With r2SCAN, we obtain for Ca2 Mg2 Zn1 (C2/c) an absorption of a small sphere in water (400 to 700 nm) of 32 μm²/μm³ and an absorption of a small sphere in water (700 to 1350 nm) of 3.5 μm²/μm³.
Calculations on Li2AuGa (F-43m) with r2SCAN yield an absorption of a small sphere in water (400 to 700 nm) of 57 μm²/μm³ and an absorption of a small sphere in water (700 to 1350 nm) of 1.5 μm²/μm³.
With r2SCAN, we obtain for Ca2 Pt3 Ru1 Si4 (P-4m2) an absorption of a small sphere in water (400 to 700 nm) of 21 μm²/μm³ and an absorption of a small sphere in water (700 to 1350 nm) of 5.4 μm²/μm³.
With r2SCAN, we obtain for Ir3 Rh3 Ti2 (Pmmm) an absorption of a small sphere in water (400 to 700 nm) of 5.9 μm²/μm³ and an absorption of a small sphere in water (700 to 1350 nm) of 3.5 μm²/μm³.
Calculations on C2 Nb4 Sb1 Sn1 (P-6m2) with r2SCAN yield an absorption of a small sphere in water (400 to 700 nm) of 15 μm²/μm³ and an absorption of a small sphere in water (700 to 1350 nm) of 4.6 μm²/μm³.
With r2SCAN, we obtain for Mg1 Rh2 Zn6 (C2/m) an absorption of a small sphere in water (400 to 700 nm) of 18 μm²/μm³ and an absorption of a small sphere in water (700 to 1350 nm) of 4.9 μm²/μm³.
With r2SCAN, we obtain for Al2 Mg1 Rh3 (P-3m1) an absorption of a small sphere in water (400 to 700 nm) of 19 μm²/μm³ and an absorption of a small sphere in water (700 to 1350 nm) of 6.5 μm²/μm³.
With r2SCAN, we obtain for Ga8 In6 Sn1 (R-3) an absorption of a small sphere in water (400 to 700 nm) of 9.6 μm²/μm³ and an absorption of a small sphere in water (700 to 1350 nm) of 2.2 μm²/μm³.
Calculations on Mg8 Pd1 Si2 (C2/m) with r2SCAN yield an absorption of a small sphere in water (400 to 700 nm) of 10 μm²/μm³ and an absorption of a small sphere in water (700 to 1350 nm) of 3.8 μm²/μm³.
With r2SCAN, we obtain for Be5 Pd1 (F-43m) an absorption of a small sphere in water (400 to 700 nm) of 14 μm²/μm³ and an absorption of a small sphere in water (700 to 1350 nm) of 3.7 μm²/μm³.
With r2SCAN, we obtain for Al2 Pd2 Pt3 (C2/m) an absorption of a small sphere in water (400 to 700 nm) of 18 μm²/μm³ and an absorption of a small sphere in water (700 to 1350 nm) of 5.0 μm²/μm³.
With r2SCAN, we obtain for Ag1 Cu4 Pd15 (P4/mmm) an absorption of a small sphere in water (400 to 700 nm) of 17 μm²/μm³ and an absorption of a small sphere in water (700 to 1350 nm) of 3.6 μm²/μm³.
With r²SCAN+rVV10, we obtain for Sc1 Se1 (Cmcm) an absorption of a small sphere in water (400 to 700 nm) of 23 μm²/μm³ and an absorption of a small sphere in water (700 to 1350 nm) of 8.1 μm²/μm³.
With r2SCAN, we obtain for In3 Sr2 Zn2 (Cmcm) an absorption of a small sphere in water (400 to 700 nm) of 17 μm²/μm³ and an absorption of a small sphere in water (700 to 1350 nm) of 5.9 μm²/μm³.
Calculations on Lu2 Ru3 Si5 (P4/mnc) with r2SCAN yield an absorption of a small sphere in water (400 to 700 nm) of 9.8 μm²/μm³ and an absorption of a small sphere in water (700 to 1350 nm) of 4.4 μm²/μm³.
With r2SCAN, we obtain for Ga1 Hf3 (Pm-3m) an absorption of a small sphere in water (400 to 700 nm) of 14 μm²/μm³ and an absorption of a small sphere in water (700 to 1350 nm) of 3.9 μm²/μm³.
With r2SCAN, we obtain for B3 Ir2 (P63/mmc) an absorption of a small sphere in water (400 to 700 nm) of 14 μm²/μm³ and an absorption of a small sphere in water (700 to 1350 nm) of 4.2 μm²/μm³.
With r2SCAN, we obtain for Cu1 Ni2 Pt2 (Immm) an absorption of a small sphere in water (400 to 700 nm) of 14 μm²/μm³ and an absorption of a small sphere in water (700 to 1350 nm) of 3.1 μm²/μm³.
Calculations on Ba1 Sb2 Yb2 (P-3m1) with r²SCAN+rVV10 yield an absorption of a small sphere in water (400 to 700 nm) of 6.5 μm²/μm³ and an absorption of a small sphere in water (700 to 1350 nm) of 3.2 μm²/μm³.
Calculations on Sc4BBr2Cl3 (C2/m) with r2SCAN yield an absorption of a small sphere in water (400 to 700 nm) of 15 μm²/μm³ and an absorption of a small sphere in water (700 to 1350 nm) of 8.7 μm²/μm³.
Calculations on AuGeTe (P1) with r²SCAN+rVV10 yield an absorption of a small sphere in water (400 to 700 nm) of 11 μm²/μm³ and an absorption of a small sphere in water (700 to 1350 nm) of 3.0 μm²/μm³.
Calculations on Ca2 Ga2 Mg2 Sr1 (R-3m) with r2SCAN yield an absorption of a small sphere in water (400 to 700 nm) of 20 μm²/μm³ and an absorption of a small sphere in water (700 to 1350 nm) of 3.8 μm²/μm³.
Calculations on Br3 Ru1 Y3 (P21/m) with r²SCAN+rVV10 yield an absorption of a small sphere in water (400 to 700 nm) of 13 μm²/μm³ and an absorption of a small sphere in water (700 to 1350 nm) of 4.5 μm²/μm³.
With r2SCAN, we obtain for Ni3 P1 (I-4) an absorption of a small sphere in water (400 to 700 nm) of 18 μm²/μm³ and an absorption of a small sphere in water (700 to 1350 nm) of 5.4 μm²/μm³.